* Co<sub>2</sub>Sc<sub>3</sub>Si<sub>2</sub> (No. 57): r²SCAN average Sc Bader charge 1.51 e, average Co Bader charge -1.22 e, average Si Bader charge -1.04 e
* NaLi<sub>2</sub>NiCO<sub>7</sub>P (No. 4): r2SCAN+U net magnetic moment μ 0.00 μ_B/atom
* Rh<sub>4</sub>Mg<sub>3</sub>Ge (No. 139): r²SCAN imaginary part of the interband dielectric function at 0.5 eV 23, imaginary part of the interband dielectric function at 0.75 eV 20, imaginary part of the interband dielectric function at 1 eV 18, imaginary part of the interband dielectric function at 1.25 eV 16, imaginary part of the interband dielectric function at 1.5 eV 18, imaginary part of the interband dielectric function at 2 eV 18
* Sc2Co3Ge (P63/mmc): r²SCAN K<sub>0</sub> 132 GPa
* CaIr2GaSi (P4/nmm): r²SCAN number of 3p electrons per silicon atom in filled states 2.9, centroid of the occupied Si 3p PDOS (E<sub>F</sub> = 0) -4.43 eV
* CaFeO<sub>5</sub>As (No. 19): r2SCAN+U average Ca Bader charge 1.66 e, average Fe Bader charge 1.92 e, average As Bader charge 2.80 e, average O Bader charge -1.28 e
* AmV<sub>2</sub>P<sub>4</sub>O<sub>14</sub> (No. 2): r2SCAN+U DOS at E<sub>F</sub> with SOC 0.34 per eV per atom
* TiGeO<sub>4</sub> (No. 119): r²SCAN conduction-band effective mass 1.20 m_e